First-principles data

Task: estimate the r2SCAN meta-GGA result for an O atom (bonded to 4 Zn; 2.60 Å from the defect) at interstitial H (charge +1; as a hydroxyl; nearest metals Zn at 2.3 Å, Ga at 2.4 Å, Zn at 2.4 Å, In at 2.6 Å and Zn at 2.7 Å) in amorphous InGaZnO4 (cooled at 3 K/ps) (remark: such values missed their lab check; a learned potential made the glass; the sign means little, as η is near 1).
Answer: oxygen-17 quadrupolar coupling C_Q -1.53 MHz and quadrupolar asymmetry parameter η_Q 0.97